First-principles data

With DLPNO-CCSD(T)/CBS//B3LYP-D4 plus ωB97M-V/SMD solvation, we obtain for the Si–N scission of a water-solvated silicon nitride cluster (Si(OH)₃-NH₂) by HF in combination with the H₃O⁺ cation (1 M pre-complexed etchant, +3 explicit H2O, associative route) (remark: this method missed its lab check) a G_rel of the reactant complex (RC) at 25 °C, with the infinitely separated reactants set to zero of -23.9 kJ/mol, a G(TS1) − G(separated reactants) for Si–F bond formation with H transfer at 25 °C of -8.8 kJ/mol, a G_rel of the intermediate (adduct, 25 °C, separated reactants as reference) of -60.9 kJ/mol, a Gibbs free energy ΔG at 25 °C of the second transition state, in which the Si–N bond breaks and H is transferred, referenced to infinitely separated reactants of -36.9 kJ/mol and a ΔG of the product complex vs. separated reactants (25 °C) of -114.0 kJ/mol.
Calculations on the dissociation of adsorbed CFCOH into adsorbed CFCO and H on Cu(111) with RPBE//rev-vdW-DF2 yield an activation energy from the adsorbed reactant of 1.49 eV and an apparent activation energy relative to the gas-phase reactant of -0.35 eV.